DFT results

## HfTa₃C₂N₂ (P3m1)
MACE-MPA-0 (machine-learned potential) results
atomic volume: 11.4 Å3/atom

## W₃MoGeSi₇ (Pm), biaxially strained by -1% in the (010) plane
DFT-r2SCAN results
atomic volume: 13.4 Å3/atom

## Sn5Ge11 (P3m1)
PET-OMat-S (machine-learned potential) results
atomic volume: 27.8 Å3/atom

## PbAl2HfO6 (P4/mmm)
DFT-r2SCAN results
atomic volume: 10.1 Å3/atom